Computed values

crystal & space group & system & method & remark & energy of substitution [eV] \\
\hline
thortveitite-type scandium digermanate & - & point defect Co_Ge, 1 in 8 & DFT-r2SCAN & - & 3.32 \\
α′-InAg₃ & Pm3̄m & point defect Pd_In, 1 in 8 & MACE-MPA-0 (machine-learned potential) & - & -0.08 \\
tetragonal zirconium(IV) oxide & P4₂/nmc & point defect Re_Zr, 1 in 16 & DFT-r2SCAN & - & 8.44 \\
monoclinic Ti₃Hf₂C₄ & C2/m & point defect Si_C (next to 1 Hf and 5 Ti), 1 in 12 & MACE-MPA-0 (machine-learned potential) & - & 2.61 \\
monoclinic Pt₃Ba & C2/m & point defect Ca_Ba (20-fold site), 1 in 9 & DFT-r2SCAN & - & 0.07 \\
orthorhombic AlHf₃N & Cmcm & point defect Co_Al, 1 in 6 & N12 & doubtful: the cell isn't fully relaxed & 0.63 \\
cubic Cr₂Ti & Fd3̄m & point defect Rh_Ti, 1 in 8 & r²SCAN+rVV10 & - & 0.61 \\
trigonal In₃Ag₂RhLa₃ & P31m & point defect Sn_In, 1 in 9 & PET-OMAD-S (machine-learned potential) & - & -0.68 \\